First-principles data

r2SCAN run on Rh (space group Fm-3m, No. 225), freestanding 0.44-nm-thick (111)-oriented thin film, 2 atomic layers, in a competing spin state with moments of up to 1.24 μB that sum to 2.48 μB (remark: the relaxation wasn't fully converged; magnetic here, unlike the bulk, perhaps spuriously; its moments are unsure) finished: energy per 2-atom cell above the magnetic state with local moments of up to 0.06 μB totaling 0.12 μB = 0.008 eV